Calculated properties

free-standing (101) slab of polar orthorhombic (Pca21) HfO2 with 12 cation layers, 1 O²⁻ relocated to the positive face from the negative face for every 73 Å², 1 by 2 surface cell, polar direction parallel to c by r2SCAN+rVV10 (remark: not checked against measurements) → average bond length in cation layer 7 from the positive polar surface 2.131 Å, average bond length in cation layer 8 from the positive polar surface 2.130 Å, average bond length in cation layer 9 from the positive polar surface 2.131 Å, average bond length in cation layer 10 from the positive polar surface 2.130 Å, average bond length in cation layer 11 from the positive polar surface 2.115 Å, average bond length in cation layer 12 from the positive polar surface 2.061 Å
free-standing (011) slab of polar orthorhombic (Pca21) Hf0.5Zr0.5O2 with 8 cation layers, polar axis along c, alternating Hf and Zr planes, 1 NH2⁻ adsorbed on the positive surface and 1 H⁺ on the negative surface per 37 Å² cell by r2SCAN+rVV10 (remark: not checked against measurements) → average bond length in cation layer 7 from the positive polar surface 2.146 Å, average bond length in cation layer 8 from the positive polar surface 2.087 Å
free-standing (011) slab of polar orthorhombic (Pca21) ZrO2 with 8 cation layers, polar axis [001], clean surfaces, cell relaxed in plane, unrelaxed areas, surfaces named by the polarization before relaxation by r2SCAN+rVV10 (remark: not checked against measurements; the film left that phase as it relaxed, and what it became depends on the search) → average bond length in cation layer 7 from the positive polar surface 2.145 Å, average bond length in cation layer 8 from the positive polar surface 2.116 Å
a free-standing (0001) film of 8 cation layers cut from α (corundum, R-3c) Al2O3, indexed on a 4.8 × 4.8 × 13.0 Å cell, with 1 × (3 O replaced by 2 N) on each face per 20 Å² cell by r2SCAN+rVV10 (remark: not checked against measurements; it may have no barrier to the lower form; only metastable) → ⟨d_bond⟩ in cation layer 7 from the higher-E_vac face 1.893 Å, ⟨d_bond⟩ in cation layer 8 from the higher-E_vac face 1.820 Å
free-standing rutile (P42/mnm) GeO2(001) slab with 16 cation layers, clean slab by r2SCAN+rVV10 (remark: not checked against measurements) → mean cation–anion bond length in cation layer 7 (numbered from the surface, average of the two faces) 1.886 Å, mean cation–anion bond length in cation layer 8 (numbered from the surface, average of the two faces) 1.887 Å
free-standing wurtzite (P6_3mc) ZnO(11-20) slab with 14 cation layers, clean slab by r2SCAN+rVV10 (remark: not checked against measurements) → mean cation–anion bond length in cation layer 7 (numbered from the surface, average of the two faces) 1.968 Å